Computed values

Crystal & Space group & Case & Method & Remark & ¹⁷⁷Hf isotropic hyperfine parameter a$_{iso}$ [MHz] & ¹⁷⁷Hf anisotropic hyperfine parameter b (A∥ = a + 2b) [MHz] \\
\hline
monoclinic HfO2 & P21/c & C on O's site next to interstitial Li, charge 0, spin 1/2, on the O site with 4 Hf at a mean 2.20 Å, about C1 symmetry, nucleus: Hf with 6 O at 2.03 to 2.25 Å and 1 C at 2.31 Å, 2.31 Å from the atom with the most spin & DD-PBE0 on HSE06 geometries & the isotropic part lacks core polarization & 125 & 17.8 \\
hafnium silicate & I4$_{1}$/amd, tetragonal & Al$_{Si}$–Va$_{O}$ pair, charge 0, spin 1/2, about Cs symmetry, nucleus: Hf with 7 O at 2.06 to 2.21 Å, 3.05 Å from the atom with the most spin & HSE & the isotropic part lacks core polarization & 10.5 & 4.46 \\
ordered Hf$_{0.5}$Zr$_{0.5}$O$_{2}$ & Pc, monoclinic & Ti$_{Hf}$–Y$_{Hf}$ pair, polar orthorhombic phase, Hf and Zr in alternate (001) planes, charge 0, spin 1/2, about C1 symmetry, nucleus: Hf with 7 O at 2.09 to 2.21 Å, 2.13 Å from the atom with the most spin & DD-PBE0 on HSE06 geometries & hardly checked against measurements for such a metal; a lower, rearranged state exists; the isotropic part lacks core polarization & -16.3 & -0.47 \\